DFT results

compound  case  theory  mean polar displacement of the anions from their fluorite sites [Å]
polar orthorhombic (Pca21) HfO2 with Gd on 12.5% of the cation sites and compensating vacancies on 3.12% of the O sites  (111) film at -2% biaxial strain, one quasi-random Hf28Gd4O62 cell  r2SCAN+rVV10  0.243